Computed values

Crystal & Symmetry & Case & Method & Remark & Result \\
\hline
non-crystalline Al2O3 with 7.2 surface OH groups per square nanometer & - & reaction [C5H5N]* + MoO2Cl2 → [C5H5N]·MoO2Cl2 at a full inhibitor layer of pyridine (bound by pyridine → pyridine*; 0.9 per nm²), surface cell area 1.11 nm², p = 10 Pa & transition-state theory on optB88-vdW//r2SCAN+rVV10 & not checked against measurements; one patch of a glass that a learned potential made; the slab has a lower form; with estimated vibrations & log₁₀ of the net reaction rate per surface site (s⁻¹) at 250 °C, side reactions ignored -3.5; log₁₀ of the net reaction rate per surface site (s⁻¹) at 400 °C, side reactions ignored -0.6; log₁₀ of the net reaction rate per surface site (s⁻¹) at 550 °C, side reactions ignored -0.4 \\
PdSi & Pnma, no. 62 & exchange of a host Si atom with a neighboring Si vacancy, migration path of 2.76 Å, initial-to-final site vector (-0.35, -0.5, -0.14) in crystal coordinates & PBEsol + a wind-force scattering model & the same calculation in r2SCAN missed its lab check; its sign is often wrong in transition metals & wind effective charge–resistivity product K for current along the hop direction (negative if the atom is pushed with the electrons) -114 micro-ohm cm \\